Simulation summary

## MgCd2S2Te in P3m1, (11-20) surface, 6.4 Å film
r²SCAN results
calculated electronic band gap: 2.20 eV

## (11-20) Pb3CdS2Se2 surface in R-3m, 4.2 Å film
HSE06 results
calculated electronic band gap: 2.60 eV

## (001) Y4CuIn surface in P21/m, 8.4 Å film
HISS results
calculated electronic band gap: 0.00 eV

## KMgSbBr4Cl2 in C2
SCAN results
calculated electronic band gap: 3.31 eV

## Ag2Co2TeO6 in C2/m
HSE06 results
calculated electronic band gap: 2.10 eV

## (10-10) Pd2Sn surface in P-62m, 12.8 Å film
HSE06 results
calculated electronic band gap: 0.00 eV
experiment: bulk Pd2Sn (C37, Pnma): band gap = 0 eV (a metal, no gap)

## RbTlS in C2/m
GW (G0W0 from r²SCAN) results
calculated electronic band gap: 2.39 eV

## (010) Y2PtSi surface in Amm2, 4.0 Å film
HSE12+SOC results
calculated electronic band gap: 0.46 eV

## (100) D023 zirconium trialuminide surface in I4/mmm, 4.0 Å film
LDA results
calculated electronic band gap: 0.00 eV
experiment: bulk ZrAl3 (tetragonal, I4/mmm): band gap = 0 eV (a metal, no gap)

## (110) InSn2Se4 surface in I-42d, 10.4 Å film
PBEsol results
calculated electronic band gap: 0.00 eV

## LaHCl2 in R3m, 2D sheet, 2 layers
HISS+SOC results
calculated electronic band gap: 6.38 eV

## (100) FeCoPt surface in I4mm, 5.3 Å film
HSE06 results
calculated electronic band gap: 0.00 eV

## diyttrium carbide electride
HSE06 results
calculated electronic band gap: 0.00 eV
experiment: band gap = 0 eV (metallic, no gap)

## CaSn2Se3 in C2/m, (010) surface, 6.3 Å film
PBEsol results
calculated electronic band gap: 0.00 eV

## (010) zirconium ditelluride surface in C2/m, 7.7 Å film
HSE06 results
calculated electronic band gap: 0.00 eV

## hafnium trisulfide in P21/m
HSE06+D3(BJ) results
calculated electronic band gap: 1.84 eV
experiment: optical gap = 1.95 eV (ZrSe3 type, diffuse reflectance spectroscopy)

## (110) TiVRuSn surface in F-43m, 4.4 Å film
HSE06 results
calculated electronic band gap: 0.00 eV

## HgGaTeI in P3m1, 2D sheet, 3 layers
HSE06+D3 results
calculated electronic band gap: 1.15 eV

## (110) Sc4FeZn3 surface in P4/mmm, 11.3 Å film
HSE06 results
calculated electronic band gap: 0.00 eV

## Cu3BiSe4 in Pmn21
HSE06 results
calculated electronic band gap: 0.00 eV

## SiGeBi2Te6 in P31m
PBEsol+D3 results
remark: doubtful: the gap is so narrow that the bands may be crossed or inverted
calculated electronic band gap: 0.04 eV

## (0001) CaIn2Bi2 surface in P63/mmc, 9.2 Å film
HSE06 results
calculated electronic band gap: 0.00 eV

## Ni3GeTe2 in P63/mmc, 2D sheet, 1 layer
LDA results
calculated electronic band gap: 0.00 eV

## MoInO4 in C2/c
PBEsol results
calculated electronic band gap: 0.00 eV